Computed values

Q: What does DFT-LDA give for Ag at the Sn position (AgSn) in cassiterite (stannic oxide) (1 of 8 replaced)?
A: The computed HOMO-LUMO gap is 0.000 eV.

Task: estimate the OFR2 result for Al at the In position (AlIn) (site 3 of 4) in monoclinic In4Ga3As7 (space group Cm) (1 of 12 replaced).
Answer: computed HOMO-LUMO gap 0.123 eV

Q: What does DFT (PBEsol) give for Au at the Ga position (AuGa) in alpha-gallium(III) oxide (space group R-3c) (with 6.25% gold)?
A: The computed HOMO-LUMO gap is 0.620 eV.

Task: estimate the hybrid DFT (HSE06) result for In at the Ge position (InGe) (site 3 of 4) in tetragonal ordered Ge0.7Si0.3 (space group I-4m2) (1 of 21 replaced).
Answer: computed HOMO-LUMO gap 0.000 eV

Q: What does DFT (r2SCAN) give for Cl at the O position (ClO) (6-fold site) in monoclinic Ca4O3F2 (space group C2/m) (1 of 9 replaced)?
A: The computed HOMO-LUMO gap is 0.269 eV.

Q: What does HSE06+D3(BJ) give for triclinic Bi4CN35 (space group P1)?
A: The computed HOMO-LUMO gap is 1.667 eV and the maximum local spin moment is 0.249 μ_B.

Task: estimate the BEEF-vdW result for As substituting for Te in ScTlTe2 (space group R-3m) (1 in 14).
Answer: computed HOMO-LUMO gap 0.000 eV

Q: What does SOGGA give for neutral antisite Sc on the Y sublattice (ScY) in rhombohedral YScCSe (space group R3m) (64-atom host supercell)?
A: The computed HOMO-LUMO gap is 0.000 eV.